According to HSE06-D3(BJ)//r2SCAN+rVV10, the reaction Ru(tmm)(CO)3 → Ru(tmm)(CO)2* + CO (Ru(tmm)(CO)3 = tricarbonyl(trimethylenemethane)ruthenium) at a full inhibitor layer of (dimethylamino)trimethylsilane (bound by SiMe3(NMe2) + H* → SiC3H9* + C2H7N; 2.0 per nm²) on β-Si$_{3}$N$_{4}$(0001) with 6.0 × 10¹⁴ cm⁻² OH and 6.0 × 10¹⁴ cm⁻² NH (1.50 nm² cell) (remark: not checked against measurements; a higher saddle may lie on the way; an unconfirmed saddle; the slab has a lower form) has a transition-state energy relative to the separated reactants of 2.52 eV, an activation barrier from the adsorbed state of 2.99 eV and a ΔE$_{TS}$, inhibited minus uninhibited surface, each at its best site of 1.38 eV.
According to rev-vdW-DF2//r2SCAN+rVV10, the reaction HfCl4 → HfCl3* + Cl* at a full inhibitor layer of diethyl disulfide (bound by Et2S2 → 2 C2H5S*; 2.7 per nm²), less one molecule per cell, on clean W(110) (1.48 nm² cell) (remark: not checked against measurements; the inhibitors move aside, over an unknown barrier; the top may be a constrained point on the way into the layer) has a transition-state energy relative to the separated reactants of -0.48 eV and a ΔE$_{TS}$, inhibited minus uninhibited surface, each at its best site of 2.14 eV.
At the rev-vdW-DF2//r2SCAN+rVV10 level, the reaction [C5H7O2]* + Mo(PhEt)2 → [C5H7O2]Mo(PhEt)* + PhEt (Mo(PhEt)2 = bis(ethylbenzene)molybdenum) at a full inhibitor layer of acetylacetone (enol) (bound by Hacac + OH* → C5H7O2* + H2O; 3.6 per nm²) on amorphous Al2O3 with 7.2 OH per nm² (1.11 nm² cell) (remark: not checked against measurements; from a constrained structure, not a true saddle; one patch of a glass that a learned potential made; the slab has a lower form; the top may be a constrained point on the way into the layer; the true top may be higher) shows a transition-state energy relative to the separated reactants of 1.75 eV.
At the rev-vdW-DF2//r2SCAN+rVV10 level, the reaction Ru(tmm)(CO)3 → Ru(tmm)(CO)2* + CO* (Ru(tmm)(CO)3 = tricarbonyl(trimethylenemethane)ruthenium) at a full inhibitor layer of 1-hexyne (bound by BuCCH → C6H9* + ½ H2; 6.1 per nm²) on clean Cu(111) (1.48 nm² cell) (remark: not checked against measurements; a surface atom is drawn up, over an unknown barrier; from a constrained structure, not a true saddle; its electronic state is in doubt) shows a transition-state energy relative to the separated reactants of 3.17 eV, an activation barrier from the adsorbed state of 3.40 eV and a ΔE$_{TS}$, inhibited minus uninhibited surface, each at its best site of 3.23 eV.